Au1 Cu1 Si2 Y1, (100) thin film, about 10 Å thick by r²SCAN → average DOS within approximately ±0.2 eV of the Fermi level 0.361 states/eV per atom
Ge1 Hf1 Te1, (100) thin film, about 10 Å thick, with Sn for the outermost Ge by GGA-PBEsol (remark: doubtful) → average DOS within approximately ±0.2 eV of the Fermi level 0.303 states/eV per atom
TaRuO4 in I41md, (100) surface, 10.2 Å film by LDA → average DOS within approximately ±0.2 eV of the Fermi level 0.580 states/eV per atom, DOS spin polarization near E_F -33.06 %, maximum local spin moment 0.826 Bohr magnetons
Sc6ZnTe2 in P-62m, (10-10) surface, 6.7 Å film by r²SCAN → average DOS within approximately ±0.2 eV of the Fermi level 1.152 states/eV per atom
InBi2Te4 in R-3m by rVV10 → average DOS within approximately ±0.2 eV of the Fermi level 0.523 states/eV per atom
Y2Ta2C3 in C2/m by HSE06 → average DOS within approximately ±0.2 eV of the Fermi level 0.324 states/eV per atom
In8 Mg1 in I4/mmm, (001) surface, 9.8 Å film by BEEF-vdW (remark: doubtful) → average DOS within approximately ±0.2 eV of the Fermi level 0.438 states/eV per atom
Sc2BiS in R-3m, (11-20) surface, 5.7 Å film by r²SCAN → average DOS within approximately ±0.2 eV of the Fermi level 0.431 states/eV per atom
Al1 Gd1 Ni1 in P6̄2m, (101̄0) surface, 11.8 Å film by r²SCAN → average DOS within approximately ±0.2 eV of the Fermi level 0.696 states/eV per atom, DOS spin polarization near E_F 19.63 %, maximum local spin moment 7.275 Bohr magnetons
Co1 Te1 Y3 in P2₁/m, (010) surface, 5.8 Å film by HSE06 → average DOS within approximately ±0.2 eV of the Fermi level 0.714 states/eV per atom
Fe2 Ni1 Pt3 in P4/mmm, (101) surface, 10.4 Å film by GGA-PBEsol → average DOS within approximately ±0.2 eV of the Fermi level 1.076 states/eV per atom, DOS spin polarization near E_F -49.01 %, maximum local spin moment 3.066 Bohr magnetons
Zr4GeC2As in P-6m2, (11-20) surface, 6.7 Å film by HSE06 → average DOS within approximately ±0.2 eV of the Fermi level 0.443 states/eV per atom